compound; symmetry; theory; remark; highest zone-center phonon frequency [cm⁻¹]
AuBa2Sb; P4/mmm, no. 123; PET-OMat-S (machine-learned potential); without LO-TO splitting; 102